Simulation summary

Ti5Co3 (space group P63/mcm), neutral Ti-on-Co antisite, 32-atom cell, Co-rich | r²SCAN+rVV10 | formation energy: 1.8 eV
SnGa$_2$Mn$_2$ (0001) surface (space group P$\bar{3}$m1), 5.0 Å film | vdW-DF-C09 | near-Fermi-level density of states (DOS, window half-width ≈ 0.2 eV): 0.786 states/eV per atom | DOS spin polarization near E$_F$: -55.15 % | maximum local spin moment: 3.599 μB
Mg2VI6 (space group C2/m), sheet, 2 layers | EV93 | CBM depth below vacuum: 2.9 eV
Sn$_2$CsBr$_5$ (space group Fmmm), Vac$_\text{Sn}^{×}$ center, 32-atom cell, from the pure elements | hybrid DFT (HSE06) (remark: doubtful: it includes the strain energy of another functional's geometry) | formation energy: 1.9 eV
Sn$_8$PtPd$_3$ (space group Pm$\bar{3}$m) | DFT (r2SCAN) | computed electronic band gap: 0.0 eV
PbMnTeO$_6$ (11$\bar{2}$0) surface (space group P312), 10.2 Å film | HLE16 (remark: not the ground state) | net magnetic moment μ: 0.3 μB per atom
ordered Mg$_{0.5}$Zn$_{0.5}$Se (space group P3m1), Vac$_\text{Zn}^{×}$ center (site 2 of 3), 36-atom cell, from the pure elements | DFT-PBEsol (remark: doubtful) | formation energy: 3.6 eV
Bi$_2$RhY (space group C2/m) | SOGGA (remark: doubtful: it includes the strain energy of another functional's geometry) | E$_f$: -0.6 eV per atom